Computed values

At the r2SCAN+U level, CrScAsO$_6$ (space group P4$_2$nm) shows an enthalpy of formation of -2.27 eV/atom.
At the DFT-r2SCAN level, Sn$_4$Pt$_3$MnBa$_2$ (space group P-4m2) shows an enthalpy of formation of -0.75 eV/atom.
According to DFT-r2SCAN, PtPd$_9$V$_2$ (space group P4/mmm) has an enthalpy of formation of -0.21 eV/atom.
According to r2SCAN+rVV10, YCl2F (space group Immm) has an enthalpy of formation of -3.26 eV/atom.
According to DFT-r2SCAN, Cu2NiSnSe4 (space group C2) has an enthalpy of formation of -0.33 eV/atom.
According to r2SCAN+rVV10, Ca2Sn2Bi (space group P4/mbm) has an enthalpy of formation of -0.65 eV/atom.
According to DFT-r2SCAN, Zn$_6$AgCu (space group P4/mmm) has an enthalpy of formation of -0.02 eV/atom.
At the r2SCAN+rVV10 level, Sn$_2$UNa$_3$Te$_6$ (space group C2/m) shows an enthalpy of formation of -0.80 eV/atom.
According to DFT-r2SCAN, Bi$_4$TlF$_{13}$ (space group I-4) has an enthalpy of formation of -2.54 eV/atom.
According to r2SCAN+rVV10, C10H13NO5 (space group P-1) has an enthalpy of formation of -0.47 eV/atom.
At the DFT-r2SCAN level, Fe$_2$Si$_3$ (space group P-4c2) shows an enthalpy of formation of -0.17 eV/atom.
According to DFT-r2SCAN, Co4ZnSi3 (space group R3) has an enthalpy of formation of -0.34 eV/atom.
According to DFT-r2SCAN, ScYAs (space group P4/nmm) has an enthalpy of formation of -1.18 eV/atom.
According to r2SCAN+rVV10, Tc$_3$Te$_4$Cl (space group P-1) has an enthalpy of formation of -0.47 eV/atom.
At the r2SCAN+rVV10 level, BaSn2Te3 (space group P-3m1) shows an enthalpy of formation of -0.83 eV/atom.
According to DFT-r2SCAN, FeZr$_2$As (space group P2$_1$/m) has an enthalpy of formation of -0.69 eV/atom.
At the r2SCAN+rVV10 level, C$_7$H$_6$O$_2$S$_5$ (space group P2$_1$) shows an enthalpy of formation of -0.07 eV/atom.
At the DFT-r2SCAN level, AuPtSb (space group C2/m) shows an enthalpy of formation of -0.18 eV/atom.
At the r2SCAN+U level, WCr$_3$Li$_2$O$_8$ (space group Cc) shows an enthalpy of formation of -2.33 eV/atom.
At the DFT-r2SCAN level, Nb2W4Mo3 (space group P-3m1) shows an enthalpy of formation of -0.05 eV/atom.
At the r2SCAN+rVV10 level, In$_2$Zn$_3$Se$_6$ (space group P3m1) shows an enthalpy of formation of -0.70 eV/atom.
According to DFT-r2SCAN, Zr$_2$ZnSe$_4$ (space group Fd-3m) has an enthalpy of formation of -1.31 eV/atom.
At the DFT-r2SCAN level, ordered Hf$_{1.5}$Zr$_{0.5}$CTe (space group P3m1) shows an enthalpy of formation of -0.97 eV/atom.
At the DFT-r2SCAN level, ZnCu$_3$Sr$_2$Sb$_4$ (space group P-4m2) shows an enthalpy of formation of -0.51 eV/atom.
At the DFT-r2SCAN level, RuWTi$_2$ (space group P4/mmm) shows an enthalpy of formation of -0.38 eV/atom.
According to DFT-r2SCAN, La2Pd2In3 (space group C2/m) has an enthalpy of formation of -0.77 eV/atom.
According to DFT-r2SCAN, SrBa$_8$B$_6$N$_{12}$ (space group Pm-3m) has an enthalpy of formation of -1.23 eV/atom.
According to r2SCAN+U, olivine-type lithium cobalt phosphate has an enthalpy of formation of -2.28 eV/atom.
According to DFT-r2SCAN, Pd$_2$Y$_6$Si (space group P-62m) has an enthalpy of formation of -0.56 eV/atom.
According to DFT-r2SCAN, Cr2SeS2 (space group Immm) has an enthalpy of formation of -0.88 eV/atom.
At the DFT-r2SCAN level, Mg$_{12}$La (space group I4/mmm) shows an enthalpy of formation of -0.07 eV/atom.
At the DFT-r2SCAN level, Rh$_2$PuCeP$_2$ (space group P-3m1) shows an enthalpy of formation of -1.32 eV/atom.